Calculated properties

According to GAM, the (100) surface of tetragonal AgAsIn₂Se₂ (I-4m2) (d_slab = 4.3 Å) has a VBM depth below vacuum of 4.63 eV.
At the r2SCAN level, the (110) surface of Ga2AsBi (I-42d) (19.1 Å film) shows a VBM depth below vacuum of 4.57 eV.